Calculated properties

Calculations on La2CdZnSb2O2 (P-4m2, #115) with BEEF-vdW (remark: without LO-TO splitting) yield a highest phonon wavenumber at q = 0 (without LO–TO splitting) of 355 cm⁻¹.

With DFT (PBEsol), we obtain for MgZnSe2 (R3m) (remark: without LO-TO splitting) a highest phonon wavenumber at q = 0 (without LO–TO splitting) of 323 cm⁻¹.

With SevenNet-l3i5 (machine-learned potential), we obtain for BaTi2GaO6 (Cm, #8) (remark: without LO-TO splitting) a highest phonon wavenumber at q = 0 (without LO–TO splitting) of 721 cm⁻¹.

Calculations on Sr2NaO2I (R-3m, #166) with DFT (PBEsol) (remark: without LO-TO splitting) yield a highest phonon wavenumber at q = 0 (without LO–TO splitting) of 444 cm⁻¹.

Calculations on TiNiCuAl (P-3m1, #164) with SevenNet-0 (machine-learned potential) (remark: without LO-TO splitting) yield a highest phonon wavenumber at q = 0 (without LO–TO splitting) of 334 cm⁻¹.

Calculations on CoAl2SeO8 (Cmmm, #65) with SevenNet-l3i5 (machine-learned potential) (remark: without LO-TO splitting) yield a highest phonon wavenumber at q = 0 (without LO–TO splitting) of 685 cm⁻¹.

Calculations on V2GaS4 (I4_1/amd, #141) with DFT (PBEsol) (remark: without LO-TO splitting) yield a highest phonon wavenumber at q = 0 (without LO–TO splitting) of 386 cm⁻¹.

Calculations on NaRhS2 (R3m, #160) with DFT (PBEsol) (remark: without LO-TO splitting) yield a highest phonon wavenumber at q = 0 (without LO–TO splitting) of 325 cm⁻¹.

With MACE-MPA-0 (machine-learned potential), we obtain for In3Al4P4Sb3 (R3m, #160) (remark: without LO-TO splitting) a highest phonon wavenumber at q = 0 (without LO–TO splitting) of 386 cm⁻¹.

Calculations on CaPtAl2 (Cmcm) with PET-OMat-S (machine-learned potential) (remark: without LO-TO splitting) yield a highest phonon wavenumber at q = 0 (without LO–TO splitting) of 323 cm⁻¹.

Calculations on Nb2VW3 (P4/mmm, #123) with MACE-MPA-0 (machine-learned potential) (remark: without LO-TO splitting) yield a highest phonon wavenumber at q = 0 (without LO–TO splitting) of 271 cm⁻¹.

Calculations on Sc4S2TeSeCl4 (Cm, #8) with PET-OMat-S+D3(BJ) (machine-learned potential) (remark: without LO-TO splitting) yield a highest phonon wavenumber at q = 0 (without LO–TO splitting) of 356 cm⁻¹.

With SevenNet-l3i5+D3(BJ) (machine-learned potential), we obtain for BeFeSi (I4mm, #107) (remark: without LO-TO splitting) a highest phonon wavenumber at q = 0 (without LO–TO splitting) of 550 cm⁻¹.

With rVV10, we obtain for C5H4N2O2 (P2_1/m, #11) (at 2 GPa) (remark: without LO-TO splitting) a highest phonon wavenumber at q = 0 (without LO–TO splitting) of 3215 cm⁻¹.

Calculations on Sc4FePd2Zn (R-3m, #166) with DFT (PBEsol) (remark: without LO-TO splitting) yield a highest phonon wavenumber at q = 0 (without LO–TO splitting) of 257 cm⁻¹.

With r2SCAN+rVV10, we obtain for C5FeS5 (C2/c) (at 6 GPa) (remark: without LO-TO splitting) a highest phonon wavenumber at q = 0 (without LO–TO splitting) of 1437 cm⁻¹.